formula, system, method, remark, energy of the lowest plasmon for the best-conducting or the mean polarisation [eV]
FeB-type titanium monosilicide, "wavelength: 633, thickness: 10", "r2SCAN, for the best-conducting or the mean polarisation", above a zero of ε1 at 0.28 eV that is too damped to count, 18.93